Task: estimate the r2SCAN+rVV10 result for a surface Ru atom (bonded to 9 Ru, and to C of the adsorbate; 1.2 Å below the adsorbate-free surface's top heavy atom) beside intact adsorbed Pt(MeCp)Me3 on Ru(0001) with a quarter monolayer of atomic oxygen adsorbed at hcp hollows in a (2×2) arrangement (coverage = 0.99/nm2) (remark: partly dissociated, with a bond stretched by over 18%).
Answer: shortest bond length Ru-Ru 2.59 Å, longest bond length Ru-Ru 2.72 Å and bond length Ru-C (to the adsorbate) 2.21 Å